First-principles data

Cd4HgSe5 (space group I-4)
functional: r²SCAN
electron effective mass: 0.07 mₑ

tetragonal ordered BeSn0.5Ge0.5P2 (space group No. 82)
functional: r²SCAN
electron effective mass: 0.35 mₑ

RbLiGeF6 (space group P312)
functional: r²SCAN
electron effective mass: 0.66 mₑ

tetragonal Cs2SiCl5I (space group No. 107)
functional: PBEsol
electron effective mass: 0.57 mₑ

rhombohedral In2Al5Sb7 (space group No. 160)
functional: LDA
electron effective mass: 0.05 mₑ

AsSeF (space group P21/m)
functional: rev-vdW-DF2
electron effective mass: 0.25 mₑ

triclinic Lu5InWO12 (space group No. 1)
functional: r²SCAN
remark: doubtful
electron effective mass: 2.29 mₑ

orthorhombic gallium vanadate (space group No. 63)
functional: r²SCAN
remark: doubtful
electron effective mass: 3.26 mₑ

monoclinic ordered FrTlI0.5Br1.5 (space group No. 6)
functional: HSE06
electron effective mass: 0.43 mₑ

tetragonal BeCu2Br4 (space group No. 121)
functional: PBEsol
electron effective mass: 0.25 mₑ

hexagonal RbZnSb (space group No. 194)
functional: r²SCAN
electron effective mass: 0.07 mₑ

monoclinic Sn4S5O (space group No. 8)
functional: rVV10
electron effective mass: 0.86 mₑ

trigonal Cd5HgSTe5 (space group No. 156)
functional: TM
remark: doubtful: the gap is so narrow that the bands may be inverted
electron effective mass: 0.05 mₑ

cubic aluminium niobate (space group No. 216)
functional: HSE06
electron effective mass: 0.69 mₑ

rhombohedral Sn7SSe5Te (space group No. 160)
functional: r²SCAN
remark: doubtful: the gap is so narrow that the bands may be inverted
electron effective mass: 0.14 mₑ

trigonal ordered LiSr0.5Ca0.5Sb (space group No. 164)
functional: r²SCAN
electron effective mass: 0.40 mₑ